Simulation summary

When an O atom (bonded to 3 In and 1 Zn; 3.38 Å from the defect) at interstitial H (charge -1; as a hydroxyl; nearest metals Ga at 2.3 Å, Zn at 2.4 Å, Zn at 2.5 Å, Ga at 2.6 Å and In at 2.8 Å) in a-In–Ga–Zn–O with cation ratio In:Ga:Zn = 1:1:2 is calculated with LAK on r²SCAN geometries (remark: such values missed their lab check; a learned potential made the glass; metals trap two of the electrons, and in HSE06 such forms are almost never as stable as charge +1; includes a lasting rearrangement of the glass), the C_Q(¹⁷O) is -1.46 MHz.